{"compound": "orthorhombic Pb3Se4", "space_group": "Pbam", "method": "r²SCAN", "reflectivity at 589 nm [%]": 29.66, "RI at 589 nm": 3.197, "extinction coefficient at 589 nm": 0.753, "RI at 193 nm": 1.065, "extinction coefficient at 193 nm": 1.833}